crystal	space group	case	functional	remark	result
sodium indium hydride (Na₂InH₅)	P4/mmm	-	RPA@r2SCAN	doubtful: it includes the strain energy of another functional's geometry	ΔH_f 0.08 eV per atom
V-Ni compound VNi	P4/mmm	-	PET-OMat-S (machine-learned potential)	-	elastic constant C44 124.1 GPa; Poisson's ratio (Hill) 0.304; speed of sound (longitudinal, polycrystalline) 6.347 km s⁻¹; transverse sound velocity v_t of the polycrystalline aggregate 3.365 km s⁻¹; elastic-constant Debye temperature T_D 491.0 K
FeKO₆Br	P312	at 5 GPa	r2SCAN meta-GGA	-	highest spin moment of any atom 1.790 Bohr magnetons
zirconium magnesium nitride (Zr₂MgN)	Cmcm	-	HSE06 hybrid DFT	-	average volume per atom 17.4 Å³/atom
Sc₄GaC₂Pb	P6̄m2	-	DFT (PBEsol)	-	bulk modulus 95 GPa
Mn-Ir-Al compound MnIr₃Al₂	P3̄m1	-	mBEEF	-	electronic density of states near the Fermi level (within about 0.2 eV) 0.314 states/eV per atom; spin polarization near the Fermi level 63.10 %; highest spin moment of any atom 3.790 Bohr magnetons
lanthanum neodymium bismuth oxide (LaNdBiO₂)	P4/mmm	-	HSE03	-	theoretical bandgap 0.00 eV
Pt-Zn compound Pt₅Zn₃	Pbam	on the lattice of Pt5Al3	DFT (PBEsol)	-	elastic-constant Debye temperature T_D 281.4 K